Simulation summary

compound & space group & method & result \\
\hline
In2AlAs2Sb & I-4m2 & DFT (PBEsol) & elastic constant C44 33.14 GPa; Poisson's ratio (Hill) 0.294; HV (empirical estimate) 3.909 GPa; longitudinal wave velocity of the polycrystalline aggregate 4.143 km/s; S-wave velocity of the polycrystalline material 2.236 km/s; Debye temperature from elastic constants 244.1 K \\
RhCuAl₂ & Fm3̄m, no. 225 & DFT-LDA & elastic constant C44 107.6 GPa; Poisson's ratio (Hill) 0.361 \\